DFT results

| compound | symmetry | method | result |
|---|---|---|---|
| Mg₅Y₂Ca | I4/mmm, #139 | DFT-r2SCAN | field gradient Vzz (Ca) -0.83 ×10²¹ V/m²; field gradient's asymmetry (Ca) 0.00; quadrupole coupling size (Ca) 0.820 MHz; highest NQR line (Ca) 0.176 MHz; field gradient Vzz (Y) 1.38 ×10²¹ V/m²; field gradient's asymmetry (Y) 0.00 |
| Fr3Sr2F7 | I4/mmm | DFT-r2SCAN | field gradient Vzz (Sr) -0.157 ×10²¹ V/m²; field gradient's asymmetry (Sr) 0.00; quadrupole coupling size (Sr) 1.16 MHz; highest NQR line (Sr) 0.193 MHz |
| MgCa₂N | R-3m, #166 | DFT-r2SCAN | electrons per atom (filled shells, N 2p) 4.9; band centre from the Fermi level (filled shells, N 2p) -1.88 eV |
| CuAg₂KSe₂ | C2/m, #12 | DFT-r2SCAN | nearest neighbours (Cu–Se) 2.41 Å; nearest neighbours (Ag–Se) 2.60 Å; nearest neighbours (K–Se) 3.34 Å |